DFT results

trigonal TaNbCo<sub>4</sub> [P-3m1, No. 164] by rSCAN => net spin moment 1.20 μ_B/atom
monoclinic MnRh<sub>2</sub>Ni<sub>6</sub> [C2/m, No. 12] by r²SCAN => net spin moment 1.07 μ_B/atom
V2Ni12Si7 [P-3], on the lattice of Hf2Ni12Si7 by HSE06 => net spin moment 0.29 μ_B/atom
monoclinic Ta<sub>2</sub>CrFeRu<sub>2</sub> [C2/m, No. 12] by r²SCAN (remark: doubtful) => net spin moment 0.20 μ_B/atom
rhombohedral Co<sub>2</sub>CrGaO<sub>6</sub> [R3, No. 146] by LDA => net spin moment 0.30 μ_B/atom
cubic Ca<sub>3</sub>CoO [Pm-3m, No. 221], 120° spin-spiral state by HSE06 => net spin moment 0.00 μ_B/atom
monoclinic Ti<sub>2</sub>NbMoSe<sub>8</sub> [Cm, No. 8], biaxially strained by +1.5% in the (100) plane by HSE06 => net spin moment 0.09 μ_B/atom
Mn4FePtNi4 [P4mm] by HSE06 => net spin moment 2.32 μ_B/atom
tetragonal MnAl [P4/mmm, No. 123], uud state by LDA => net spin moment 0.28 μ_B/atom
tetragonal Mn<sub>2</sub>Pd<sub>3</sub> [I4/mmm, No. 139], ferromagnetic alignment by MS-B86bl => net spin moment 1.85 μ_B/atom
rhombohedral GeTiSe<sub>3</sub> [R-3, No. 148] by sX-LDA (remark: doubtful: a missing or small moment may come from starting with too little spin, or none) => net spin moment 0.00 μ_B/atom
K2NiF4-type Sr<sub>2</sub>CrO<sub>4</sub>, uud state by r2SCAN-L => net spin moment 0.07 μ_B/atom